According to vdW-DF-cx, Li<sub>4</sub>Ca<sub>3</sub> in P-6m2, No. 187 has a mean atomic volume of 31 Å3/atom.